DFT results

amorphous InZnO_x (In/Zn = 5/1), O atom (bonded to 3 In and 1 Zn; 2.83 Å from the defect) at an O vacancy (charge +2; the missing O was bonded to 4 In; nearest metals In at 2.3 Å, In at 2.5 Å, In at 2.6 Å, In at 2.7 Å and Zn at 3.2 Å) / LAK on r2SCAN geometries (remark: such values missed their lab check; a learned potential made the glass; the sign means little, as η is near 1) / electric quadrupole coupling constant C_Q of the O-17 nucleus: 2.64 MHz
gas-phase dissociation SiF4(PMe3) → SiF4 + PMe3 / r2SCAN-D4//ωB97X-D3(BJ) (remark: not checked against measurements) / 0 K bond dissociation energy: 0.29 eV
aqueous half-reaction [Ir(NH3)4(H2O)2]⁴⁺ + e⁻ ⇌ [Ir(NH3)4(H2O)2]³⁺ / ωB97M-V/SMD//B3LYP-D4 with no outer waters and a literature proton hydration energy (remark: this method missed its lab check; the method's mean absolute error on like measurements is 0.49 V) / standard electrode potential vs SHE: 3.12 V
pristine Si(001)(2×1), band of the bend of SiH bonded to three Si (2 modes per cell) at the reacting site after the step SiH3CH3(g) → SiH2CH3* + H* (at neighbouring atoms of two dimers in one row (bare Si and bare Ge)), in-plane cell area of 2.4 nm² / rev-vdW-DF2 (remark: not checked against measurements; the product may have lower forms) / IR intensity per cell with the field normal to the surface: 0.1 km/mol
interstitial O in amorphous Ga2O3, at a site where it rests at charge 0 as a peroxide ion, with O bonded to Ga at 1.88 Å, Ga at 2.15 Å, and O bonded to Ga at 1.98 Å, Ga at 2.08 Å, Fermi level at the conduction band minimum, against ½O2 / DD-PBE0 (remark: a learned potential made the glass; not checked against measurements, and a related check on crystals missed; one site in one model) / formation energy at charge 0: 0.96 eV / formation energy at charge -2: -3.73 eV
the aqueous cleavage of the Si-O bond of SiF3-OB(OH)2 (a cluster model of borosilicate glass) by F⁻, 3 further explicit waters, etchant at 1 mol/L, associative path / LC-ωPBE-D3(BJ)/SMD//B3LYP-D4 (remark: this method missed its lab check) / Gibbs free energy of the reactant complex relative to the separated reactants at 25 °C: 18.4 kJ mol⁻¹ / relative free energy ΔG of the adduct IM1 at 25 °C (separated reactants taken as zero): -31.6 kJ mol⁻¹ / Gibbs free energy of TS2 (Si–O bond formation) relative to the separated reactants at 25 °C: -11.4 kJ mol⁻¹ / Gibbs free energy change from the separated reactants to the second intermediate, an adduct, at 25 °C: -30.4 kJ mol⁻¹ / ΔG(separated reactants → TS3) at 25 °C with 3 H transfers in TS3: -0.3 kJ mol⁻¹ / ΔG(separated reactants → adduct IM3) at 25 °C: -17.5 kJ mol⁻¹
[CrF(OH)(H2O)4]⁺ cation in water, S = 3/2 state in an octahedral environment / B3LYP-D4/C-PCM with no outer waters / highest harmonic vibrational frequency: 3815 cm-1
hydroxylated bixbyite Y2O3(111) (3.1 bridging OH per nm²) with adsorbed N2O, molecularly adsorbed at 0.52 per nm² / r2SCAN+rVV10 / length of the shortest adsorbate-to-surface N-Y bond: 2.91 Å / length of the shortest adsorbate-to-surface O-Y bond: 2.75 Å / largest change in N–O bond distance upon adsorption: 0.003 Å / largest N-N bond length change, adsorbed minus free molecule: -0.001 Å
gas-phase dissociative electron attachment e⁻ + 1,3-C4H6 → C2H3⁻ + C2H3, parent molecule: 1,3-butadiene / ωB97M-V//ωB97X-D3(BJ) (remark: not checked against measurements) / thermodynamic threshold energy at 0 K: 4.23 eV
Cl substituting for Al at the Σ5 (310)[001] symmetric tilt grain boundary in L1_2-Al3Sc, Al-site substitution at the site of greatest compression, GB area per solute 1.06 nm² / r2SCAN (remark: not checked against measurements) / E_seg vs. substitutional solute in bulk Al3Sc (E_seg < 0: segregation favored): -1.45 eV
CH3CH2C* → CH3CHC* + H* on the Si-terminated C54-TiSi2(111) surface / RPBE//rev-vdW-DF2 / activation barrier relative to the adsorbed reactant: 0.69 eV
bare NiAl(110), Cl atom (bonded to Al, and to Al of the surface; one of 2 alike) of intact adsorbed AlMeCl2, coverage 1.08 per nm² / RPBE ΔSCF on r2SCAN+rVV10 geometries (remark: not checked against measurements) / core-level Cl 2p3/2 binding-energy shift (relative to Cl bonded to Al in gaseous AlMeCl2, after adding the adsorbate-free surface's work function): -2.30 eV
MoF adsorbed on the Mo(110) surface precovered with 10.7 × 10^14 F atoms/cm², in-plane cell area 1.12 nm² / r2SCAN+rVV10//rev-vdW-DF2 (remark: the same calculation in rev-vdW-DF2 missed its lab check on clean surfaces; the layer rearranges into a higher form than its reference, and a lower one may exist; the layer has a lower arrangement that the search missed) / formation energy relative to Mo(s), HF(g) and H2(g): 0.24 eV / E_ads − E_ads(clean surface), positive if weaker: 0.65 eV
S substituting for Si at the metastable form of the coincidence interface of Si-terminated NiSi2(111) with O-terminated α-quartz SiO2(0001), solute on an Si site 2.2 Å from the interface, one per 0.88 nm², 7:4 cell match, 19.1° rotation, SiO2 strain 2.4% and 2.4% / r2SCAN (remark: not checked against measurements; an idealized interface, with no sites tried inside the SiO2; the partner has distorted; the clean interface may be only metastable; the two sides sheared, so it depends on the coverage) / E_seg vs. substitutional solute in bulk NiSi2 (E_seg < 0: segregation favored): -1.37 eV
W substituting for one Rh atom 0.7 Å beneath the stepped Rh(211) surface / r2SCAN+rVV10 on rescaled rev-vdW-DF2 geometries (remark: the same calculation in rev-vdW-DF2 missed its lab check on pure metals; the slab may have a lower magnetic state) / formation energy of substitutional W on the Rh site (referenced to the elemental solids): -0.74 eV / segregation energy relative to the equivalent site 4.5 Å below the surface (negative if this site is favored): 0.13 eV
cubic GaP (space group F-43m, No. 216), Tl_Ga at the ISF on the (111) plane, q = 0, with respect to the same defect in the bulk / r2SCAN (VASP) (remark: not checked against measurements) / site energy at 0.4 Å from the fault center toward the cation face (hexagonal stacking): -0.043 eV / relative defect energy ΔE at a hexagonal (h) site 2.8 Å from the fault mid-plane towards the anion-polar face: -0.032 eV / site energy at 3.6 Å from the fault center toward the cation face (cubic stacking): -0.006 eV / segregation energy E_seg (negative if favorable) in locally cubic stacking, 5.9 Å from the fault center on the anion-face side: 0.004 eV / site energy at 9.9 Å from the fault center toward the cation face (cubic stacking): 0.000 eV
amorphous TiO2 with 4.1 OH/nm², MoO2Cl2 adsorbed on a full inhibitor layer of butanethiol (bound by BuSH + OH* → C4H9S* + H2O; 2.7 per nm²), less one molecule per cell,, A = 1.46 nm² per cell / HSE06-D3(BJ)//r2SCAN+rVV10 (remark: not checked against measurements; includes a rearrangement of the surface; one patch of a glass that a learned potential made) / adsorption energy for molecular (undissociated) adsorption, negative if favorable: -1.50 eV
aqueous [Ti(C7H4O3)(OH)2(H2O)2] complex, distorted octahedral, singlet, ligand bound by 1 carboxyl O and 1 phenolic O; ligand, in any protonation state: salicylate / B3LYP-D4/C-PCM with no outer waters / highest harmonic vibrational frequency: 3834 cm-1
reaction CH2OH(g) + e⁻ → CH2(g) + OH⁺(g) + 2e⁻, parent molecule: hydroxymethyl radical / B2GP-PLYP-D3(BJ)//ωB97X-D3(BJ) (remark: not checked against measurements) / thermodynamic threshold energy at 0 K: 17.41 eV
the aqueous cleavage of the Si-Ge bond of SiH(GeH3)2-GeH3 (a cluster model of SiGe) by HF2⁻, 3 further explicit waters, etchant at 1 mol/L, associative path / LC-ωPBE-D3(BJ)/SMD//B3LYP-D4 (remark: this method missed its lab check) / Gibbs free energy of the reactant complex relative to the separated reactants at 25 °C: 28.3 kJ mol⁻¹ / G_rel of the 1st TS (Si–F formation with 2-fold H transfer, 25 °C, separated reactants as reference): 79.5 kJ mol⁻¹ / relative free energy ΔG of the adduct IM1 at 25 °C (separated reactants taken as zero): 72.3 kJ mol⁻¹ / relative Gibbs energy ΔG of INT2 (bond cleaved, incoming group bound to the central atom, 25 °C, separated reactants as zero): 110.6 kJ mol⁻¹ / free energy of the third transition state (Si–F bond forming, hydrogen transfer) with respect to the isolated reactants at 25 °C: 116.1 kJ mol⁻¹ / Gibbs free energy of intermediate 3 (bond cleaved, new group on the central atom) relative to the separated reactants at 25 °C: 112.7 kJ mol⁻¹
gas-phase dissociative ionization e⁻ + Nb(NtBu)(NEt2)2 → Nb(NtBu)(NEt2)⁺ (rearranged) + NEt2 + 2 e⁻ / ωB97M-V//ωB97X-D3(BJ) (remark: not checked against measurements) / thermodynamic threshold energy at 0 K: 9.28 eV
amorphous phase of In-Ga-Zn-O with 2:1:2 cation stoichiometry, Ga atom (bonded to 5 O; 3.26 Å from the defect) at interstitial H (charge +1; as a hydroxyl; nearest metals Ga at 2.3 Å, Ga at 2.5 Å, Zn at 2.7 Å, Ga at 3.3 Å and In at 3.3 Å) / LAK on r2SCAN geometries (remark: such values missed their lab check; a learned potential made the glass; includes a lasting rearrangement of the glass) / ⁷¹Ga quadrupolar coupling constant C_Q: 25.5 MHz
polar o-HfO2 with 12.5% of the cations replaced by Y and 3.12% of the O sites left vacant as compensation, (111) film, +2% biaxial strain, one Hf28Y4O62 SQS / r2SCAN+rVV10 / volume/cation: 34.50 Å³ / mean displacement of the anions along the polar axis from the cubic fluorite positions: 0.218 Å / mean in-plane stress (tensile positive): 5.6 GPa
Al2O3(0001) (α phase, clean surface), ordered monolayer of the thiol C6HF5S (R-SH → RS* + H*, R = pentafluorophenyl, H* on a surface anion) / r2SCAN+rVV10 on rev-vdW-DF2 geometries (remark: this kind of calculation missed its lab check; at one density or more, a surface atom has sunk, which raises the work function, and another form may be as low) / surface coverage that minimizes the energy per molecule (out of 2.04, 2.56 and 3.41): 2.04 molecules/nm²